Simulation summary

Crystal  Space group  System  Functional  Remark  Result
sinnerite (Cu₆As₄S₉)  -  N_{S} defect, site 1a at 0.25 0.49 1.01  HSE06  -  (0/-) defect level above the top of the valence band 0.04 eV; (0/-) defect level below the bottom of the conduction band 1.07 eV
CdSc₂Se₄  Fd-3m  V_{Cd} defect  r²SCAN+rVV10 with HSE06 band edges  further charges may be stable  (2+/2-) defect level above the top of the valence band 0.23 eV; (2+/2-) defect level below the bottom of the conduction band 1.13 eV
2H-WSe2  P63/mmc  W on Se's site  HSE06  -  (2+/+) defect level above the top of the valence band 0.07 eV; (2+/+) defect level below the bottom of the conduction band 1.45 eV; (+/0) defect level above the top of the valence band 0.67 eV; (+/0) defect level below the bottom of the conduction band 0.86 eV; (0/-) defect level above the top of the valence band 1.10 eV; (0/-) defect level below the bottom of the conduction band 0.43 eV
ScInS₂  R-3m  N_{S} defect  HSE06  -  (0/-) defect level above the top of the valence band 0.00 eV; (0/-) defect level below the bottom of the conduction band 0.83 eV
Na3Sn2ClF6  R-3c  Na vacancy, site 12c at 0 0 0.18  HSE06  -  (+/-) defect level above the top of the valence band 1.64 eV; (+/-) defect level below the bottom of the conduction band 2.59 eV
ZrSiO4  I41/amd  F on O's site next to La on Zr's site  HSE06  -  (+/0) defect level above the top of the valence band 0.24 eV; (+/0) defect level below the bottom of the conduction band 6.21 eV
ZrNiSn half-Heusler  -  Sb_{Sn} defect  r²SCAN with HSE06 band edges  further charges may be stable; Its formation energy is below zero at every Fermi level, so either the crystal takes up this defect in bulk, or a competing phase that would limit it isn't listed  (+/0) defect level above the top of the valence band 0.57 eV; (+/0) defect level below the bottom of the conduction band 0.01 eV
beta-WO₃  Pbcn  Nd_{W} defect  HSE06  4f levels left out  (-/3-) defect level above the top of the valence band 1.56 eV; (-/3-) defect level below the bottom of the conduction band 1.32 eV
Sr₃Ta₆Si₄O₂₆  P-62m  Hᵢ defect  r²SCAN with HSE06 band edges  -  (+/-) defect level above the top of the valence band 4.31 eV; (+/-) defect level below the bottom of the conduction band 0.40 eV
BiSb₃Se₆  P2₁/m  Pb_{Bi} defect  r²SCAN+rVV10 with HSE06 band edges  -  (0/-) defect level above the top of the valence band 0.00 eV; (0/-) defect level below the bottom of the conduction band 0.83 eV
delafossite CuAlO₂  R-3m  Mn_{Cu} defect  HSE06  -  (+/0) defect level above the top of the valence band 1.91 eV; (+/0) defect level below the bottom of the conduction band 1.57 eV
Si  -  (Sn_{Si}–N_{Si}) defect complex  HSE06  -  (+/0) defect level above the top of the valence band 0.70 eV; (+/0) defect level below the bottom of the conduction band 0.44 eV; (0/-) defect level above the top of the valence band 0.97 eV; (0/-) defect level below the bottom of the conduction band 0.18 eV